crystal	case	method	remark	result
gas-phase dissociation AlH2(NMe2)⁺ → AlH2 + NMe2⁺ (rearranged)	-	ωB97M-V//ωB97X-D3(BJ)	not checked against measurements	dissociation energy at 0 K 1.77 eV
arsenic vacancy near the interface between Al<sub>2</sub>O<sub>3</sub> and Ga-terminated GaAs(001)	interface 1, upper (001) surface of GaAs, cation-terminated, adjoining Al<sub>2</sub>O<sub>3</sub>: site 1.7 Å within GaAs, bonded to 4 Ga	HSE06	one site in one model; shallow levels aren't counted; the defect moves or rebonds away from this site; includes a wider rearrangement of the stack; a lower state of another sort isn't counted	stable charge with the Fermi level at the VBM of GaAs 1 e; stable charge with the Fermi level at the CBM of GaAs -3 e